Calculations on intermetallic La2IrAl3 (space group R-3m) with r²SCAN yield a resistivity–mean free path product along the worst axis of 23.6 ×10⁻¹⁶ Ω m².
Calculations on intermetallic Mg2Pt2Zn3 (space group C2/m) with r²SCAN yield a resistivity–mean free path product along the worst axis of 21.9 ×10⁻¹⁶ Ω m².